| compound | symmetry | case | functional | remark | result |
|---|---|---|---|---|---|
| AlN | P63mc | ordered alloy with B on 1 of 8 Al sites, wurtzite structure, neutral Al7BN8 cell of symmetry P3m1, in tension along [0001], other stresses relaxed | RPBE | not checked against measurements; earlier instabilities weren't tested; the crystal gives way abruptly | ideal tensile strength σ_ideal at the first Cauchy stress maximum 24.6 GPa; nominal tensile strain at the stress maximum 8.8 % |
| Si | No. 227 | ordered alloy with C substituting for 1 of 8 Si atoms, neutral Si7C supercell, space group P-43m, uniaxial tension along [111], all other stress components relaxed | RPBE | not checked against measurements; earlier instabilities weren't tested | ideal tensile strength σ_ideal at the first Cauchy stress maximum 16.2 GPa; nominal tensile strain at the stress maximum 11.9 %; solute-induced relative change in the host's ideal strength in tension -11.6 % |